Computed values

Formula & Space group & Functional & Result \\
\hline
Os2PrSi2 & I4/mmm, tetragonal & DFT-r2SCAN & elastic constant C11 290 GPa; elastic constant C12 97.0 GPa; elastic constant C13 97.0 GPa; elastic constant C33 208 GPa; elastic constant C44 96.0 GPa; elastic constant C66 118 GPa \\
HLiMnO5S & P21/c, monoclinic & r2SCAN+U & electric field gradient Vzz at Li -0.077 ×10²¹ V/m²; EFG asymmetry parameter η at the Li site 0.40; Li quadrupolar coupling constant CQ (absolute value) 0.074 MHz; highest nuclear quadrupole resonance frequency of lithium 0.038 MHz; electric field gradient Vzz at Mn -5.03 ×10²¹ V/m²; EFG asymmetry parameter η at the Mn site 0.91 \\